Ni3P(101) on SrCaSi(100) was studied in r2SCAN+rVV10, where its shortest distance across equals 2.30 Å and its interface dipole equals 2.59 eV.
a crystalline AuMo/a-ZrO2 gate stack, interfacial oxygen 4.5 nm⁻² was studied in r2SCAN with HSE06 band edges (remark: a learned potential made the glass; doubtful), where its hole barrier equals 2.856 eV.
Within hybrid DFT (HSE06), InGaP2(001) [zincblende (100)] on a CdSnP2(100) substrate, fit 4 (remark: not checked against measurements) is found to have a valence offset (film less substrate) of -0.03 eV and a conduction offset (film less substrate) of 0.56 eV.
rhombohedral BaTiO3(11-20) on cubic GaN(110) was studied in r2SCAN+rVV10, where its work of separation equals 1.28 J/m², its shortest distance across equals 1.92 Å and its interface dipole equals -1.33 eV.
Ta2Si/ZnO(000-1) was studied in DFT (r2SCAN), where its interface energy equals -0.90 J/m².
Within DFT (r2SCAN), ZrIr3/6H-SiC(0001) is found to have an interface energy of 1.26 J/m².
Within r2SCAN+rVV10, RbHoSe2(0001) on SrZn2As2(0001) is found to have a work of separation of 0.27 J/m², a shortest distance across of 3.67 Å and an interface dipole of -1.77 eV.
Within DFT (r2SCAN), Nb2AlC on GaAs(110) is found to have an interface energy of 0.39 J/m².
Within r2SCAN+rVV10 with HSE06 band edges, SiO2(110) [I-42d] on a TlAlF4(001) substrate is found to have a valence offset (film less substrate) of -0.98 eV and a conduction offset (film less substrate) of 1.58 eV.
Within r2SCAN+rVV10, Zr2N2S(10-10) on hexagonal CdSe(10-10) is found to have a work of separation of 0.46 J/m², a shortest distance across of 2.80 Å and an interface dipole of 0.18 eV.
Within r2SCAN+rVV10 with HSE06 band edges, Fm-3m CeO2(111) on P-3m1 Ge2Sb2Te5(0001) is found to have a valence offset (film less substrate) of -2.76 eV and a conduction offset (film less substrate) of 0.38 eV.
Pmc21 ScAlN2(110) [wurtzite (10-10)] on I-42m Cu2HgSiTe4(110) was studied in r2SCAN+rVV10, where its work of separation equals 0.89 J/m², its shortest distance across equals 1.88 Å and its interface dipole equals -0.99 eV.
the GaN–a-Ti0.8Hf0.2O1.45N0.36 interface was studied in r2SCAN with hybrid band edges (remark: a learned potential made the glass; this method failed a lab check: barrier for electrons), where its electron barrier equals 0.434 eV.
a bilayer with SnSb2Te4 on top of SnSe2 was studied in r2SCAN+rVV10 with HSE06 band edges (remark: unreliable, as it has next to no gap), where its electron barrier from the lower sheet into the upper equals 0.460 eV.
AlInAs2(001) [zincblende (100)] on a ZnSe(100) substrate, fit 2 was studied in r2SCAN+rVV10 with dielectric-dependent hybrid r2SCAN band edges (remark: not checked against measurements), where its valence offset (film less substrate) equals 0.62 eV and its conduction offset (film less substrate) equals -0.53 eV.
Within DFT (r2SCAN), the GaAs–a-B0.9Si0.1O1.13N0.28 interface (remark: a learned potential made the glass; this method failed its lab check) is found to have an insulator density of 1.644 g/cm³ and an insulator's optical permittivity of 2.157.
Within r2SCAN+rVV10, Fm-3m Pb(100) on R-3c IrF3(10-11) is found to have a shortest distance across of 2.21 Å and an interface dipole of -3.52 eV.
Within r2SCAN+rVV10 with HSE06 band edges, Sr2Sn(001) covered by YPt2(100) (remark: this method failed a lab check: a barrier's change between two metals on one substrate) is found to have an electron barrier of 0.36 eV and a hole barrier of 0.17 eV.
IrGe(101) on cubic GeTe(111) was studied in r2SCAN+rVV10, where its shortest distance across equals 2.39 Å and its interface dipole equals 0.78 eV.
KZnF3(100) on Ca4Al6O13(100) was studied in r2SCAN+rVV10, where its work of separation equals 1.52 J/m², its shortest distance across equals 1.74 Å and its interface dipole equals 2.05 eV.
Within r2SCAN+rVV10 with HSE06 band edges, Ta(110)/baddeleyite-type ZrO2(−111) is found to have an electron barrier of 1.30 eV.
HfSiO4(100) on an InP(110) substrate was studied in r2SCAN+rVV10 with HSE06 band edges, where its valence offset (film less substrate) equals -3.45 eV and its conduction offset (film less substrate) equals 2.46 eV.
Within r2SCAN+rVV10, Zn(0001)/β-gallia-type Ga2O3(100) (remark: this method failed a lab check: a work of adhesion's change between two substrates) is found to have a work of separation of 0.48 J/m², a work of adhesion (at most twice the metal's surface energy) of 0.48 J/m² and a contact angle of 99 degrees.
Fm-3m Mg2Ge(111) on C2/m As2Te3(001) was studied in r2SCAN+rVV10, where its work of separation equals 0.67 J/m², its shortest distance across equals 2.70 Å and its interface dipole equals -1.42 eV.